Compound  Space group  System  Method  Result
orthorhombic AgAl3  Pmmn  -  OFR2  DOS within ~0.2 eV of EF 0.295 states/eV per atom
monoclinic HfZrS2Se2  C2/m  freestanding sheet, 3-layer  SCAN+rVV10  ionization potential (IP) 6.21 eV